Computed values

With DFT-r2SCAN, we obtain for a (110) slab of As2BeGe (No. 122) an ionization energy of 5.25 eV.

With DFT-r2SCAN, we obtain for Al2Ca3Ge2 (No. 71) a net magnetic moment of 0.00 μB/atom.

Calculations on CoNiSc2 (No. 225) with r2SCAN+rVV10 yield a volume of 15.6 Å³/atom.

With r2SCAN+rVV10, we obtain for SbSn3Te2 (No. 164) a spin polarisation of the current, negative for the minority spin of 0.00 %, a root-mean-square Fermi velocity of 7.62 10⁵ m/s, a lowest plasma frequency of any direction of 4.84 eV, a resistivity times mean free path of 17.7 10⁻¹⁶ Ω m², a resistivity times mean free path, along the best axis of 17.5 10⁻¹⁶ Ω m² and a resistivity times mean free path, along the worst axis of 18.0 10⁻¹⁶ Ω m².

Calculations on CaO8Pt6 (No. 200) with SCAN yield a volume of 12.2 Å³/atom.

With r2SCAN+rVV10, we obtain for ordered Hf0.5Zr0.5Se (No. 187) a bulk modulus of 135 GPa.

With r2SCAN+rVV10, we obtain for IrPSe (No. 198) a bulk modulus of 193 GPa.

With DFT-HSE06, we obtain for Be2N4SiW (No. 160) a calculated least direct gap of 2.94 eV and a calculated band gap with spin-orbit coupling of 1.47 eV.

Calculations on Mg4O5V (No. 166) (temperature: 300) with Boltzmann equation in r2SCAN+U (remark: without scattering by spins) yield a mean lattice thermal conductivity in r2SCAN+U at 300 K of 23.8 W/(m K).

With DFT-r2SCAN, we obtain for N4Ta2Ti3 (No. 164) a formation energy of -1.61 eV/atom.

Calculations on a (100) slab of vanadium(IV) oxide (No. 60) with DFT-r2SCAN yield a surface energy of 0.83 J/m2.

With a learned potential, harmonic, on a structure that the potential relaxed and DFT didn't, we obtain for HfW2O8 (C2/m) a lowest optical phonon at Γ (negative if imaginary) by a learned potential of 53 cm⁻¹, a highest phonon at Γ without the LO shift by a learned potential of 1033 cm⁻¹, a lowest phonon among the waves that double the cell (negative if imaginary) by a learned potential of 33 cm⁻¹, a most imaginary phonon (negative, or 0 if there is none) by a learned potential of 0 cm⁻¹, a top of the phonon spectrum by a learned potential of 1036 cm⁻¹ and a mean phonon frequency by a learned potential of 386 cm⁻¹.

With DFT-HSE06, we obtain for AlSeSi (No. 166) a calculated band gap of 1.79 eV.

With DFT-r2SCAN, we obtain for C5LiO2Ti6 (No. 166) (spin-orbit: if heavy) a resistivity at 300 K of a square wire 8 nm wide in r2SCAN, with any correction for spin-orbit coupling of 39.0 μΩ cm.

Calculations on colquiriite lithium calcium hexafluoroaluminate with DD-r2SCANH yield a calculated band gap of 14.29 eV. As measured, it has an optical gap of 10.7 eV (optical absorption edge).

With DFT-HSE06, we obtain for Ca2Al2SnSi6O18(OH)2·2H2O (P21/c) a calculated band gap of 6.42 eV.

Calculations on Y2WO6 (P321) with DFT-HSE06 yield a net magnetic moment of 0.00 μB/atom.

With DFT-r2SCAN, we obtain for the (111) surface of YThB5 (P21/c) a work function of 2.60 eV.

Calculations on Dy9F11S8 (No. 44) with DFT-HSE06 (remark: 4f levels left out) yield a calculated least direct gap of 2.18 eV.

With r2SCAN+rVV10, we obtain for Ba3Ge (No. 63) a largest atomic moment of 0.08 μB and a magnetisation of 0.00 T.

Calculations on N4Si2V (No. 194) (temperature: 300) with r2SCAN+rVV10 yield a share of the heat-carrying phonons' scattering that is by four-phonon collisions at 300 K by the Boltzmann equation in r2SCAN of 1.3 % and a free path beyond which half of the heat is carried at 300 K by the Boltzmann equation in r2SCAN of 105.9 nm.

Calculations on a (105) slab of BiCl2O4YZr (No. 107) with r2SCAN+rVV10 yield a surface energy of 0.89 J/m2.

Calculations on TiV2O6 (P42/m) with r2SCAN+U yield a shear modulus of 104 GPa and a Young's modulus of 268 GPa.

Calculations on AlC2NSi2 (No. 156) with an optimally tuned hybrid (PBE-based) yield a calculated excess of the least direct gap over the band gap, by the optimally tuned hybrid of 1.59 eV, a tuned share of exact exchange at short range of 25.0 % and a spread of the Wannier function that it's tuned on of 1.82 Å².